Simulation summary

| Compound | Space group | System | Theory | V/N [A^3/atom] |
|---|---|---|---|---|
| chalcopyrite CdGeAs2 | - | -1.5% uniaxial strain along [110] | GAM | 27.4 |
| SrCaNCl | #166 | - | PET-OMAD-S+D3(BJ) (machine-learned potential) | 19.5 |
| LaScGa2 | #123 | -0.5% uniaxial strain along [001] | r²SCAN | 22.4 |
| BaCa2PSb | #99 | - | vdW-DF3-opt2 | 37.1 |
| KLaTi2O6 | #44 | - | HSE06 | 11.8 |
| Zr6CN5 | #155 | - | GGA-PBEsol | 12.2 |
| NaLi2Se3S6 | #44 | - | HSE06 | 22.1 |
| Li5PO | P4/mmm | - | MACE-MPA-0 (machine-learned potential) | 11.2 |